Simulation summary

compound & symmetry & case & functional & result \\
\hline
wurtzite AlN & P63mc & Hf on Al's site next to Ti on Al's site, charge +1, spin 1/2, about Cs symmetry, nucleus: N with 3 Al at 1.88 to 1.93 Å, 1 Ti at 2.04 Å and 1 Hf at 2.90 Å, 2.04 Å from the atom with the most spin & DD-PBE0 on HSE06 geometries & isotropic hyperfine parameter A$_{iso}$ of ¹⁴N -2.42 MHz; ¹⁴N anisotropic hyperfine constant b (A∥ = a + 2b) 1.90 MHz; quadrupolar coupling constant C$_Q$ for nitrogen-14 -0.69 MHz; spin-up minus spin-down electron count in the atom's Voronoi cell 0.040 electrons \\
h-BN & P63/mmc & Mg on B's site next to Si on B's site, at the measured lattice, charge +1, spin 1/2, about C1 symmetry, nucleus: N with 3 B at 1.43 to 1.45 Å, 2.39 Å from the atom with the most spin & HSE06 & isotropic hyperfine parameter A$_{iso}$ of ¹⁴N 8.50 MHz; ¹⁴N anisotropic hyperfine constant b (A∥ = a + 2b) 2.68 MHz; quadrupolar coupling constant C$_Q$ for nitrogen-14 0.22 MHz; electric field gradient asymmetry parameter 0.75; spin-up minus spin-down electron count in the atom's Voronoi cell 0.043 electrons; PAW-sphere s spin population of the atom 0.004 electrons \\